Calculated properties

the intermediate in the aqueous cleavage of the Si-O bond of Si(OH)2F-OSiH3 (a cluster model of SiO2) by water (helped by NH3) (3 further explicit waters, etchant at 1 mol/L, associative path; at this point: adduct) was studied in ωB97M-V/SMD//B3LYP-D4, where its WBI(Si–O_leaving) equals 0.56, its intrinsic atomic orbital partial charge on the central silicon atom equals 1.90 e and its q_IAO(leaving O) equals -1.05 e.

An O atom (bonded to 1 In and 3 Zn; 2.46 Å from the defect) at an O vacancy holding two H (charge +2; as one H on metal and a hydroxyl; the missing O was bonded to 3 In; nearest metals In at 2.1 Å, In at 2.5 Å, Zn at 2.8 Å, In at 2.9 Å and Zn at 3.4 Å) in amorphous In-Ga-Zn oxide (In:Ga:Zn = 4:2:3) was studied in LAK on r2SCAN geometries (remark: such values missed their lab check; a learned potential made the glass), where its ¹⁷O quadrupolar coupling constant C_Q equals 3.28 MHz.

Within transition-state theory on r2SCAN+rVV10, the reaction [C6H5N]H* + MoO2Cl2 → [C6H5N]MoO2Cl* + HCl at a full inhibitor layer of aniline (bound by aniline → C6H6N* + ½ H2; 2.6 per nm²) on bare Mo(110) surface (10 Pa gas pressure, 1.54 nm² cell) (remark: not checked against measurements; with estimated vibrations) is found to have a log10 of the reverse rate constant in s⁻¹ at 400 °C of 5.6, an Ea for desorption of the gaseous product (Arrhenius, 400 °C) of 0.48 eV, a log10 of the prefactor of desorption of the gaseous product in s⁻¹ at 400 °C of 15.9, a log10 of the first-order rate constant for desorption of the gaseous product in s⁻¹ at 400 °C of 12.4 and a log10 of the reaction probability at 400 °C of -9.2.

Within r2SCAN+rVV10, substitutional O on the Cl site in freestanding BiOCl monolayer is found to have a preferred charge state when the Fermi level lies at the middle of the band gap of -1 e.

Within ωB97M-V//ωB97X-D3(BJ), the gas-phase dissociative ionization e⁻ + SnH3(NHMe) → SnH2(NHMe)⁺ + H + 2 e⁻ (remark: not checked against measurements) is found to have a thermochemical onset at 0 K of 9.78 eV.

Within GGA-PBEsol, monoclinic (P21/c) HfO2 with Te on 12.5% of the cation sites (stress-free, one quasi-random Hf28Te4O64 cell) (remark: not checked against measurements) is found to have an average high-frequency dielectric constant ε∞ of 5.27.

Within harmonic transition-state theory on rev-vdW-DF2, the reaction Ni(Cp)* → Ni* + (Cp)* on Al/Ni-terminated NiAl(110) precovered with 12.8 Al per nm² (in-plane cell area 0.94 nm²) (remark: this method missed its lab check on clean surfaces' barriers; the surface itself rearranges; the barrier may be too high, as the path starts above the reactants' lowest state; the saddle is mainly another motion than the bond's breaking) is found to have a 300 °C reverse rate constant per site at unit coverages, log10(k/s⁻¹) of 2.7.

Within r2SCAN+rVV10 with PBEsol's Born charges and ε∞, defective SrHfO3 in the perovskite structure with 1 Sr vacancy and 2 Hf-site Ta per 8 f.u. (0 K clamped monodomain response, lowest-energy atomic arrangement found, zero-stress geometry in P1, axes apc ≤ bpc ≤ cpc) (remark: this method missed its lab check; the cell is polar, so this may be a frozen ferroelectric's response) is found to have a smallest principal static dielectric constant εs,min of 30.2, an intermediate principal component of the diagonalized static dielectric tensor of 33.8 and a largest eigenvalue of the static dielectric tensor of 38.4.

Within HSE06 on r2SCAN geometries, an O atom (bonded to 1 In, 1 Ga and 2 Zn; 2.82 Å from the defect) at interstitial H (charge +1; as a hydroxyl; nearest metals Zn at 2.2 Å, Zn at 2.4 Å, Zn at 2.4 Å, Ga at 2.6 Å and Zn at 2.8 Å) in amorphous In-Ga-Zn-O (In:Ga:Zn = 1:3:6) (remark: such values missed their lab check; a learned potential made the glass; includes a lasting rearrangement of the glass) is found to have a ¹⁷O quadrupolar coupling constant C_Q of 2.50 MHz.

tantalum-doped P6₃mc ZnO with 2.08% substitution on the zinc sublattice (8.8×10²⁰ dopant atoms/cm³) (periodic doping, neutral charge state, lattice vectors held at pristine r2SCAN values, 3m symmetry at the dopant) was studied in r²SCAN (remark: not checked against measurements), where its lattice strain Δc/c₀ at zero stress equals 1.596 %, its strain normal to the c axis if the cell were allowed to relax equals -0.087 %, its linear lattice strain per unit dopant concentration equals 5.37 Å^3 and its calculated strain-only band gap change ΔEg on doping equals -0.042 eV.

The reaction Ti* + F* + CH4(g) → Ti(CH3)* + HF(g) at a top Ti atom (originally bonded to 4 O and 2 F) on fluorinated anatase TiO2(101), with 10.3 F per nm² (1.16 nm² cell) was studied in HSE06-D3(BJ)//r2SCAN+rVV10 (remark: not checked against measurements; a state may be metastable), where its energy change on ligand uptake equals 1.76 eV.

Within r2SCAN ΔSCF on r2SCAN+rVV10 geometries, a surface Hf atom (bonded to 6 O, and to Br of the adsorbate; 1.3 Å below the adsorbate-free surface's top heavy atom) beside reacted HBr (split into Br (on Hf) and H (on O)) on bare, unpassivated (-111) surface of the monoclinic polymorph of HfO2 (adsorption density 0.76 nm⁻²) (remark: its lab check passed, but had no case like this; other products may be lower; less sure for a transition metal in a compound) is found to have a ΔBE(Hf 4f7/2) vs. the substrate peak of 0.08 eV, an initial-state part of BE(Hf 4f7/2) − BE(substrate Hf 4f7/2) of 0.07 eV and a final-state component of the Hf 4f7/2 CLS (referenced to the substrate line) of 0.01 eV.

Within PBE0-D3(BJ)//ωB97X-D3(BJ), the gas-phase ion-pair dissociation e⁻ + SbCl2Br → SbCl2⁺ + Br⁻ + e⁻ (remark: not checked against measurements) is found to have a thermochemical onset at 0 K of 7.89 eV.

near-interface oxygen vacancy in a-SiO2/a-InGaZnO4 (0.8 Å into the amorphous InGaZnO4 from interface 1, total charge +1, reaction: H in the O vacancy → the vacancy + H on a nearby anion) was studied in HSE (remark: one path at one site in one model; not checked against measurements), where its forward barrier height equals 2.14 eV, its barrier height for the reverse reaction equals 0.19 eV and its reaction energy ΔEr (EFS − EIS) equals 1.95 eV.

an isolated pair of neutral Cr and Te atoms (lowest electronic state found, relative to the separate atoms) was studied in scalar-relativistic Hartree-Fock (remark: not checked against measurements), where its interaction energy ΔE_int at 0.3 Å equals 7975.5 eV, its interaction energy ΔE_int at 0.35 Å equals 5390.4 eV, its interaction energy ΔE_int at 0.4 Å equals 3789.3 eV, its interaction energy ΔE_int at 0.45 Å equals 2749.8 eV, its interaction energy ΔE_int at 0.5 Å equals 2018.4 eV and its interaction energy ΔE_int at 0.6 Å equals 1096.4 eV.

the gas-phase reaction SbH → Sb + H was studied in a collision-limit estimate on r2SCAN-D4//PBE0-D3(BJ) (remark: not checked against measurements), where its log10 of the upper-bound first-order rate constant (s⁻¹) in the high-pressure limit at 200 °C equals -12.4, its log10 of the upper-bound first-order rate constant (s⁻¹) in the high-pressure limit at 300 °C equals -7.6 and its log10 of the upper-bound first-order rate constant (s⁻¹) in the high-pressure limit at 400 °C equals -4.3.

Within transition-state theory on rev-vdW-DF2//r2SCAN+rVV10, tricarbonyl(trimethylenemethane)ruthenium adsorbed on a full inhibitor layer of butylphosphonic acid (bound by BuPO3H2 + OH* → PC4H10O3* + H2O; 0.7 per nm²) on methylated amorphous SiO2 (a model of SiOCH), with 2.8 Si-CH3 and 1.4 OH per nm² (1.45 nm² cell) (remark: not checked against measurements; one patch of a glass that a learned potential made; the slab may have a lower form; with estimated vibrations) is found to have a common logarithm of k_des in s⁻¹ for the molecularly adsorbed species leaving intact at 150 °C of 12.8.

the reaction Ta((CH3)3CN)(N(CH3)2)* → Ta(N(CH3)2)* + (CH3)3CN* on N-terminated ε-TaN(10-11) was studied in harmonic transition-state theory on optB88-vdW//rev-vdW-DF2 (remark: the same calculation in rev-vdW-DF2 missed its lab check on barriers; the saddle has no imaginary mode on a rigid slab), where its log10(kf/s⁻¹) at 200 °C equals 2.6, its log10(kf/s⁻¹) at 300 °C equals 4.5, its log10(kf/s⁻¹) at 400 °C equals 5.8 and its 300 °C reverse rate constant per site at unit coverages, log10(k/s⁻¹) equals 5.7.

Substitutional Ta in Ge (lowest-energy configuration for each charge state) was studied in HSE, where its V_rel (q = 0) equals 9.4 Å^3, its lower bound over defect orientations of the formation energy change per unit tensile biaxial strain in the (001) plane, defect charge 0 equals -69 meV/%, its biaxial strain coefficient of the defect formation energy ((001) plane, tensile positive), highest value over all orientations, charge state 0 equals -27 meV/%, its strain derivative of the defect formation energy for uniaxial stress along [110] (tensile strain positive), charge state 0, minimum over defect orientations equals -34 meV/% and its dE_f/dε for uniaxial stress ∥ [110] (ε > 0 in tension, q = 0, max. over orientations) equals -13 meV/%.

the gas-phase reaction InMe2(NSi2H6) → InMe2 + NSi2H6 (NSi2H6: disilylamido) was studied in PBE0-D3(BJ) (remark: not checked against measurements), where its bond strength as the dissociation enthalpy at T = 298 K equals 347.4 kJ mol⁻¹ and its ΔS of reaction at T = 298 K and p = 1 bar equals 194 J/(mol K).

Within ωB97M-V//ωB97X-D3(BJ), gaseous Se(NH2)(OiPr) (name: amido(isopropoxo)selenium) (remark: the ion is at best metastable) is found to have an E(cation//cation) − E(cation//neutral) of -0.64 eV.

Within ωB97X-D3(BJ), the transition state for the gas-phase addition reaction MoOF4 + HCl → Mo(OH)ClF4 (via the spin-singlet route) is found to have a H-Cl distance (breaking bond) of 1.56 Å, a breaking-bond H-Cl MBO of 0.48, a length of the forming Mo–Cl bond of 2.57 Å, a Mayer bond order of the incipient Mo···Cl bond of 0.69, a length of the forming H–O bond of 1.21 Å and a Mayer bond order of the incipient H···O bond of 0.43.

Sn substituting for As in AlAs (net charge -1 e) was studied in r²SCAN, where its onsite force constant Φii of the tin atom along any direction equals 11.7 eV/Å².

Within PBE0-D3(BJ), gaseous MoCp(CO)2(NO) is found to have a shortest centre–ligand Mo–C bond length of 1.977 Å, a largest Mo-C separation between central Mo and a ligand C of 2.385 Å, a central-atom-to-ligand Mo-N distance of 1.797 Å, a q_IAO of the central Mo of 0.60 e and an atoms-in-molecules (AIM) charge of the central Mo atom of 1.44 e.